Computed values

Q: What does PBE0-D3(BJ)//ωB97X-D3(BJ) give for the gas-phase dissociative electron attachment e⁻ + ReO3Cl → ReO3⁻ + Cl (remark: not checked against measurements)?
A: The Eth (thermochemical, 0 K) is 0.84 eV.

Task: estimate the r2SCAN+rVV10 result for polar orthorhombic (Pca21) HfO2 with Sc on 6.25% of the cation sites, compensating vacancies on 1.56% of the O sites and uncompensated vacancies on 3.12% of the O sites (stress-free, one quasi-random Hf30Sc2O61 cell).
Answer: average Z*_Born(Sc) 4.03 e, average Z*_Born(Hf) 5.09 e and average Z*_Born(O) -2.63 e

Q: What does transition-state theory on rev-vdW-DF2//r2SCAN+rVV10 give for B2H6 adsorbed on amorphous SiO2 surface bearing 4.1 OH groups per nm² (1.45 nm² cell, gas at 10 Pa) (remark: not checked against measurements; one patch of a glass that a learned potential made; the slab has a lower form)?
A: The log10 of the fractional coverage of physisorbed or chemisorbed intact molecules in equilibrium with the gas at 250 °C, not counting reactions is -7.2.

Task: estimate the HSE06 on r2SCAN geometries result for the 72 Ga atoms in glassy Ga2O3 (defect-free, quenched sample 1) (remark: such values missed their lab check; a learned potential made the glass).
Answer: overall mean magnitude of the ⁷¹Ga NMR quadrupolar coupling C_Q 16.6 MHz, average magnitude of C_Q(⁷¹Ga) for the 33 Ga atoms bonded to 4 O 17.4 MHz, average magnitude of C_Q(⁷¹Ga) for the 34 Ga atoms bonded to 5 O 16.2 MHz and average magnitude of C_Q(⁷¹Ga) for the 5 Ga atoms bonded to 6 O 14.8 MHz